At the PBEsol level, Y2SnN2 (I4/mmm) shows a lowest optical phonon frequency at Γ (imaginary shown as negative) of 71.80 cm^-1, a phonon-limited basal-plane resistivity at 300 K of 11.87 micro-ohm cm, a ρc (phonon-limited, 300 K) of 125.3 micro-ohm cm, a λep of 0.275 and a 300 K electron mean free path of 14.10 nm.